Computed values

InGaZnO4 (P2/m), Ir on Ga's site, Ga and Zn ordered in rows, charge 0, spin 1, about Cs symmetry, nucleus: Ir with 5 O at 2.02 to 2.10 Å, part of the defect and with the most spin | PBEsol on HSE06 geometries (remark: transition-metal guests' couplings missed their lab check; much of the isotropic part may be the PAW potential's error; the PAW potential made test molecules' isotropic parts too large; the orbital term is left out, and may be large; the isotropic part lacks core polarization) | A_iso(¹⁹³Ir) -14.3 MHz